Computed values

We ran r2SCAN meta-GGA on LiCoS₂ [P3̄m1, trigonal] and found that its density is 3.81 g/cm³, its energy above competing phases is -4 meV/atom and its cohesive energy is 3.95 eV/atom.
When Tl2SnF6 [P-3m1] is calculated with r2SCAN meta-GGA, the density is 7.02 g/cm³, the energy above competing phases is -56 meV/atom and the cohesive energy is 3.88 eV/atom.
When CsCl-type YPd is calculated with DFT (PBE), the density is 7.46 g/cm³, the energy above competing phases is 33 meV/atom, the cohesive energy is 4.83 eV/atom and the states at Fermi level is 0.62 per eV per atom.
When CdSeO₃ [R3̄, rhombohedral] is calculated with r2SCAN+rVV10, the density is 5.41 g/cm³, the energy above competing phases is 81 meV/atom and the cohesive energy is 3.61 eV/atom.
When Cs₂RbYCl₆ [Fm3̄m, cubic] is calculated with r2SCAN+rVV10, the density is 3.00 g/cm³, the energy above competing phases is 39 meV/atom and the cohesive energy is 3.97 eV/atom.
When NaAgSn₂Te₃ [R3m, rhombohedral] is calculated with r2SCAN+rVV10, the density is 5.98 g/cm³, the energy above competing phases is 75 meV/atom and the cohesive energy is 3.04 eV/atom.
When Cu2Zn10H [P-3m1] is calculated with DFT (PBEsol), the density is 7.84 g/cm³ and the states at Fermi level is 0.21 per eV per atom.
When ThCuSbO [P4/nmm, tetragonal] is calculated with r2SCAN meta-GGA, the density is 9.58 g/cm³, the energy above competing phases is 31 meV/atom, the cohesive energy is 5.71 eV/atom and the states at Fermi level is 0.05 per eV per atom.